According to r2SCAN+rVV10, the reaction Ti-O + NH3 → Ti-NH2 + H-O of one molecule with one Ti-O bond in vitreous TiO2 (before reaction, molecule adjacent to a single bond of length 1.78 Å selected for low TS energy, target Ti bound to 5 O, departing O bound to 2 Ti with a bond angle of 131°) (remark: a learned potential made the glass) has an interatomic distance from the attacked Ti center to the leaving-group O of 1.82 Å, a separation between the Ti under attack and the incoming molecule's N of 2.16 Å, a distance of the transferred hydrogen atom from the molecule's nitrogen atom of 1.02 Å and an interatomic distance between the departing O and the migrating H of 2.23 Å.